α-cristobalite SiO2(101) at a single-silanol coverage of 4.9 groups/nm², etch step (*O)SiCl3 + HCl(g) → *OH + SiCl4(g) (HCl breaking the last Si-O back bond; once the site has reacted with 2 HCl), lateral cell size: 1.63 nm² by HSE06-D3(BJ)//r2SCAN+rVV10 with a CCSD(T) cluster correction (remark: r2SCAN+rVV10 missed its lab check on barriers) -> activation barrier (from the adsorbed state) 2.13 eV, transition-state energy (relative to the separated reactants) 1.64 eV, reverse barrier (from the adsorbed products) 1.43 eV
β-Si3N4(0001) with 6.0 NH2 and 6.0 NH per nm², reaction N-H* + Al(OMe)3 → N-Al(OMe)2* + MeOH (first ligand exchange), 1.50 nm² cell by HSE06-D3(BJ)//r2SCAN+rVV10 (remark: r2SCAN+rVV10 missed its lab check on barriers; a higher saddle may lie on the way; a lower path may exist) -> activation barrier (from the adsorbed state) 1.56 eV, transition-state energy (relative to the separated reactants) -0.60 eV, reverse barrier (from the adsorbed products) 0.73 eV